First-principles data

Task: estimate the DD-RSH-CAM with spin-orbit coupling result for Na2TeI6 [P-31m, no. 162].
Answer: calculated difference between the lowest direct and fundamental band gaps (E_dir − Eg) in DD-RSH-CAM 0.00 eV

Q: What does DD-RSH-CAM give for LiBeH3 [P-1, no. 2]?
A: The calculated difference between the lowest direct and fundamental band gaps (E_dir − Eg) in DD-RSH-CAM is 0.06 eV.

Q: What does DD-RSH-CAM give for Ca3PCl3 perovskite?
A: The calculated difference between the lowest direct and fundamental band gaps (E_dir − Eg) in DD-RSH-CAM is 0.00 eV.

Task: estimate the DD-RSH-CAM with spin-orbit coupling result for TlCdO2Cl [C2/m, no. 12].
Answer: calculated difference between the lowest direct and fundamental band gaps (E_dir − Eg) in DD-RSH-CAM 0.43 eV